DFT results

We ran r2SCAN on NaAu2In in Fm-3m and found that its magnetization M is 0.00 μ_B/atom. When monoclinic Ga3Fe6Co3O16 in Pm, #6 is calculated with r2SCAN+U, the largest site-resolved magnetic moment is 3.98 μB, the saturation magnetic polarisation Js is 1.26 T and the energy gain of the FM state over the most stable alternative spin configuration is -33 meV per magnetic atom.